{"formula": "chalcopyrite CuGaS2", "case": "(110) facet", "xc": "r2SCAN", "valence band maximum below the vacuum level [eV]": 5.49}
{"formula": "GeLiNaP2", "sg": "P2/m, #10", "case": "(101) facet", "xc": "r2SCAN", "valence band maximum below the vacuum level [eV]": 3.04}
{"formula": "Cs4O4Ti", "sg": "P-1, #2", "case": "(101) facet", "xc": "r2SCAN", "valence band maximum below the vacuum level [eV]": 2.70}
{"formula": "Al7As9Ga2", "sg": "P63cm, #185", "case": "(10-10) facet", "xc": "r2SCAN+rVV10", "valence band maximum below the vacuum level [eV]": 5.61}
{"formula": "rock-salt GeTe", "case": "(100) facet", "xc": "r2SCAN+rVV10", "valence band maximum below the vacuum level [eV]": 4.40}
{"formula": "pyroxmangite (MnO3Si)", "case": "(01-1) facet", "xc": "r2SCAN+U", "valence band maximum below the vacuum level [eV]": 5.84}
{"formula": "O4SnTi", "sg": "Pc, #7", "case": "(010) facet", "xc": "r2SCAN", "valence band maximum below the vacuum level [eV]": 7.39}
{"formula": "Mn3O10Sr4", "sg": "Cmce, #64", "case": "(010) facet", "xc": "r2SCAN+U", "valence band maximum below the vacuum level [eV]": 4.33}
{"formula": "GaHf2SbO8", "sg": "Immm", "case": "(100) surface", "xc": "r2SCAN", "valence band maximum below the vacuum level [eV]": 8.02}
{"formula": "AuP3Si2", "sg": "Imm2, #44", "case": "(010) facet", "xc": "r2SCAN", "valence band maximum below the vacuum level [eV]": 5.34}
{"formula": "chalcopyrite GeMnP2", "case": "(110) facet", "xc": "r2SCAN", "valence band maximum below the vacuum level [eV]": 5.47}
{"formula": "CdCl6Ga2Hg3S2", "sg": "P-1, #2", "case": "(10-1) facet", "xc": "r2SCAN", "valence band maximum below the vacuum level [eV]": 6.58}
{"formula": "RaPbF6", "sg": "Cmme", "case": "(201) surface", "xc": "r2SCAN", "valence band maximum below the vacuum level [eV]": 8.73}
{"formula": "Cl6MnZr2", "sg": "P-3m1, #164", "case": "(0001) facet", "xc": "r2SCAN+U+rVV10", "valence band maximum below the vacuum level [eV]": 4.23}
{"formula": "AsMo2Te4", "sg": "P-3m1, #164", "case": "(0001) facet", "xc": "r2SCAN+rVV10", "valence band maximum below the vacuum level [eV]": 4.71}
{"formula": "RhAsTe", "sg": "P213", "case": "(100) surface", "xc": "r2SCAN", "valence band maximum below the vacuum level [eV]": 4.93}